Calculated properties

Within r2SCAN, ZrNbMo14 in Cmmm is found to have a Drude plasma frequency of 7.10 eV, an RMS Fermi velocity of 7.93 ×10⁵ m/s, an electrical resistivity times electron MFP of 8.25 ×10⁻¹⁶ Ω m², a lowest plasma frequency ω_p of 6.55 eV, a maximum plasma frequency of 7.41 eV and a ρλ along the most favorable axis of 7.57 ×10⁻¹⁶ Ω m².
Sc4Rh2CuGa in R-3m was studied in r2SCAN, where its Drude plasma frequency equals 4.34 eV, its RMS Fermi velocity equals 5.00 ×10⁵ m/s, its electrical resistivity times electron MFP equals 13.8 ×10⁻¹⁶ Ω m², its lowest plasma frequency ω_p equals 4.29 eV, its maximum plasma frequency equals 4.37 eV and its ρλ along the most favorable axis equals 13.6 ×10⁻¹⁶ Ω m².
Within r2SCAN, VPtGa in P2₁/m is found to have a Drude plasma frequency of 4.47 eV, an RMS Fermi velocity of 5.05 ×10⁵ m/s, an electrical resistivity times electron MFP of 13.7 ×10⁻¹⁶ Ω m², a lowest plasma frequency ω_p of 3.07 eV, a maximum plasma frequency of 5.35 eV and a ρλ along the most favorable axis of 10.0 ×10⁻¹⁶ Ω m².
Within r2SCAN, CaLaNi₄Ge₄ in P4/mmm is found to have a Drude plasma frequency of 4.46 eV, an RMS Fermi velocity of 4.07 ×10⁵ m/s, an electrical resistivity times electron MFP of 11.5 ×10⁻¹⁶ Ω m², a lowest plasma frequency ω_p of 4.44 eV, a maximum plasma frequency of 4.46 eV and a ρλ along the most favorable axis of 10.7 ×10⁻¹⁶ Ω m².
Within r2SCAN, Ba8SrPd4 in C2/m is found to have a Drude plasma frequency of 1.68 eV, an RMS Fermi velocity of 3.07 ×10⁵ m/s, an electrical resistivity times electron MFP of 56.5 ×10⁻¹⁶ Ω m², a lowest plasma frequency ω_p of 1.36 eV, a maximum plasma frequency of 1.94 eV and a ρλ along the most favorable axis of 42.8 ×10⁻¹⁶ Ω m².
SrMgAu₄Al₂ in R3̄m was studied in r2SCAN, where its Drude plasma frequency equals 5.69 eV, its RMS Fermi velocity equals 9.05 ×10⁵ m/s, its electrical resistivity times electron MFP equals 14.5 ×10⁻¹⁶ Ω m², its lowest plasma frequency ω_p equals 3.54 eV, its maximum plasma frequency equals 6.51 eV and its ρλ along the most favorable axis equals 11.6 ×10⁻¹⁶ Ω m².
ScTaRuIr in F-43m was studied in r2SCAN, where its Drude plasma frequency equals 4.86 eV, its RMS Fermi velocity equals 4.81 ×10⁵ m/s, its electrical resistivity times electron MFP equals 10.8 ×10⁻¹⁶ Ω m² and its spin polarisation of the current equals 40 %.
ordered HfGa₁.₅Al₀.₅ in Cmmm was studied in r2SCAN, where its Drude plasma frequency equals 4.42 eV, its RMS Fermi velocity equals 6.72 ×10⁵ m/s, its electrical resistivity times electron MFP equals 17.8 ×10⁻¹⁶ Ω m², its lowest plasma frequency ω_p equals 3.63 eV, its maximum plasma frequency equals 4.84 eV and its ρλ along the most favorable axis equals 14.1 ×10⁻¹⁶ Ω m².
CaLa₂Mg in P4/mmm was studied in r2SCAN, where its Drude plasma frequency equals 2.23 eV, its RMS Fermi velocity equals 2.65 ×10⁵ m/s, its electrical resistivity times electron MFP equals 28.6 ×10⁻¹⁶ Ω m², its lowest plasma frequency ω_p equals 1.81 eV, its maximum plasma frequency equals 2.41 eV and its ρλ along the most favorable axis equals 25.8 ×10⁻¹⁶ Ω m².
Within r2SCAN, ordered Hf₀.₅Ti₀.₅Al in P4/mmm is found to have a Drude plasma frequency of 5.12 eV, an RMS Fermi velocity of 4.84 ×10⁵ m/s, an electrical resistivity times electron MFP of 9.53 ×10⁻¹⁶ Ω m², a lowest plasma frequency ω_p of 4.79 eV, a maximum plasma frequency of 5.27 eV and a ρλ along the most favorable axis of 8.88 ×10⁻¹⁶ Ω m².
Zr4Pd2In5 in P2/m was studied in r2SCAN, where its Drude plasma frequency equals 2.64 eV, its RMS Fermi velocity equals 3.50 ×10⁵ m/s, its electrical resistivity times electron MFP equals 26.7 ×10⁻¹⁶ Ω m², its lowest plasma frequency ω_p equals 1.89 eV, its maximum plasma frequency equals 3.59 eV and its ρλ along the most favorable axis equals 15.0 ×10⁻¹⁶ Ω m².
CaPd₃Pt₂ in P6/mmm was studied in r2SCAN, where its Drude plasma frequency equals 5.11 eV, its RMS Fermi velocity equals 4.81 ×10⁵ m/s, its electrical resistivity times electron MFP equals 9.69 ×10⁻¹⁶ Ω m², its lowest plasma frequency ω_p equals 4.22 eV, its maximum plasma frequency equals 6.54 eV and its ρλ along the most favorable axis equals 6.13 ×10⁻¹⁶ Ω m².
Within r2SCAN, Hf₂Co₃Ni in R3̄m is found to have a Drude plasma frequency of 3.40 eV, an RMS Fermi velocity of 2.92 ×10⁵ m/s, an electrical resistivity times electron MFP of 13.5 ×10⁻¹⁶ Ω m², a lowest plasma frequency ω_p of 3.36 eV, a maximum plasma frequency of 3.42 eV and a ρλ along the most favorable axis of 13.2 ×10⁻¹⁶ Ω m².
SrZnSb₂ in I4/mmm was studied in r2SCAN+rVV10, where its Drude plasma frequency equals 3.51 eV, its RMS Fermi velocity equals 9.59 ×10⁵ m/s, its electrical resistivity times electron MFP equals 47.0 ×10⁻¹⁶ Ω m², its lowest plasma frequency ω_p equals 0.64 eV, its maximum plasma frequency equals 4.28 eV and its ρλ along the most favorable axis equals 32.8 ×10⁻¹⁶ Ω m².
Within r2SCAN, CoPt₅Bi in P4/mmm is found to have a Drude plasma frequency of 3.67 eV, an RMS Fermi velocity of 3.81 ×10⁵ m/s, an electrical resistivity times electron MFP of 15.7 ×10⁻¹⁶ Ω m², a lowest plasma frequency ω_p of 2.92 eV, a maximum plasma frequency of 3.99 eV and a ρλ along the most favorable axis of 13.2 ×10⁻¹⁶ Ω m².
Y₆MnTe₂ in P6̄2m was studied in r2SCAN+rVV10, where its Drude plasma frequency equals 1.79 eV, its RMS Fermi velocity equals 2.55 ×10⁵ m/s, its electrical resistivity times electron MFP equals 44.0 ×10⁻¹⁶ Ω m², its lowest plasma frequency ω_p equals 1.43 eV, its maximum plasma frequency equals 2.34 eV and its ρλ along the most favorable axis equals 27.4 ×10⁻¹⁶ Ω m².
Within r2SCAN+rVV10, Ba₃LaTe₄ in Cmmm is found to have a Drude plasma frequency of 2.74 eV, an RMS Fermi velocity of 6.05 ×10⁵ m/s, an electrical resistivity times electron MFP of 40.0 ×10⁻¹⁶ Ω m², a lowest plasma frequency ω_p of 2.60 eV, a maximum plasma frequency of 2.83 eV and a ρλ along the most favorable axis of 37.8 ×10⁻¹⁶ Ω m².
Ba8Pt5 in Amm2 was studied in r2SCAN, where its Drude plasma frequency equals 1.70 eV, its RMS Fermi velocity equals 3.15 ×10⁵ m/s, its electrical resistivity times electron MFP equals 56.7 ×10⁻¹⁶ Ω m², its lowest plasma frequency ω_p equals 1.58 eV, its maximum plasma frequency equals 1.78 eV and its ρλ along the most favorable axis equals 49.2 ×10⁻¹⁶ Ω m².
Y2Rh5GaB2 in P4/mbm was studied in r2SCAN, where its Drude plasma frequency equals 2.90 eV, its RMS Fermi velocity equals 3.95 ×10⁵ m/s, its electrical resistivity times electron MFP equals 25.1 ×10⁻¹⁶ Ω m², its lowest plasma frequency ω_p equals 2.45 eV, its maximum plasma frequency equals 3.64 eV and its ρλ along the most favorable axis equals 15.7 ×10⁻¹⁶ Ω m².
Within r2SCAN, Cu₂Cr₃TiSe₈ in R3̄m is found to have a Drude plasma frequency of 2.02 eV, an RMS Fermi velocity of 3.19 ×10⁵ m/s, an electrical resistivity times electron MFP of 40.4 ×10⁻¹⁶ Ω m², a lowest plasma frequency ω_p of 1.98 eV, a maximum plasma frequency of 2.10 eV and a ρλ along the most favorable axis of 35.9 ×10⁻¹⁶ Ω m².
RhPt₁₂Ga₃ in P4/mmm was studied in r2SCAN, where its Drude plasma frequency equals 3.55 eV, its RMS Fermi velocity equals 2.96 ×10⁵ m/s, its electrical resistivity times electron MFP equals 12.9 ×10⁻¹⁶ Ω m², its lowest plasma frequency ω_p equals 3.00 eV, its maximum plasma frequency equals 3.79 eV and its ρλ along the most favorable axis equals 11.5 ×10⁻¹⁶ Ω m².
Within r2SCAN+rVV10, La5YBi6 in C2/m is found to have a Drude plasma frequency of 1.22 eV, an RMS Fermi velocity of 4.75 ×10⁵ m/s, an electrical resistivity times electron MFP of 161 ×10⁻¹⁶ Ω m², a lowest plasma frequency ω_p of 1.21 eV, a maximum plasma frequency of 1.22 eV and a ρλ along the most favorable axis of 160 ×10⁻¹⁶ Ω m².
Within r2SCAN, ZrPd₆Au in P4/mmm is found to have a Drude plasma frequency of 4.33 eV, an RMS Fermi velocity of 4.48 ×10⁵ m/s, an electrical resistivity times electron MFP of 13.9 ×10⁻¹⁶ Ω m², a lowest plasma frequency ω_p of 3.90 eV, a maximum plasma frequency of 4.53 eV and a ρλ along the most favorable axis of 12.7 ×10⁻¹⁶ Ω m².
Within r2SCAN, Sc5Mg4Ag in P4/mmm is found to have a Drude plasma frequency of 3.59 eV, an RMS Fermi velocity of 3.66 ×10⁵ m/s, an electrical resistivity times electron MFP of 15.2 ×10⁻¹⁶ Ω m², a lowest plasma frequency ω_p of 3.34 eV, a maximum plasma frequency of 3.70 eV and a ρλ along the most favorable axis of 14.4 ×10⁻¹⁶ Ω m².